formula; space group; theory; E_f [eV atom⁻¹]; observed
MgCsSbAs; I4/mmm, tetragonal; r2SCAN+rVV10; -0.57; -
Cs3CoF6; C2/m; r2SCAN+U; -2.73; -
NiZr3O; Cmcm, orthorhombic; r2SCAN meta-GGA; -1.40; -
V4NbC4; I4/m, tetragonal; r2SCAN meta-GGA; -0.58; -
NO3Br; P21/m, monoclinic; r2SCAN+D4; -0.07; -
Li3AlF6; R3; DFT (PBE); -3.20; Li3AlF6 (rhomb): formation enthalpy = -3376.5 kJ/mol, or -3.4995 eV/atom (298 K)
RuSi2BP5; P1, triclinic; DFT (PBE); -0.37; -
Ba2N2H4S; C2/m, monoclinic; r2SCAN meta-GGA; -0.99; -
PtFeF6; R-3, rhombohedral; r2SCAN+U; -1.96; -
MgHfNi2P2; Pmn21; r2SCAN meta-GGA; -0.91; -
V2BO4; F-43m, cubic; DFT (PBE); -2.17; -
Pb3P2O8; C2, monoclinic; r2SCAN+rVV10; -2.10; Pb3P2O8 (C2/c): formation enthalpy = -620.3 kcal/mol (single crystal, 298 K)
Tl2TeO3; P21/c, monoclinic; r2SCAN+rVV10; -1.00; -
SnSO4; C2, monoclinic; DFT (PBE); -1.36; SnSO4 (Pnma): formation enthalpy = -887 kJ/mol
MgB2F8; P21, monoclinic; r2SCAN meta-GGA; -3.29; -
Cs7Bi5Sb6; R-3m; r2SCAN+rVV10; -0.41; -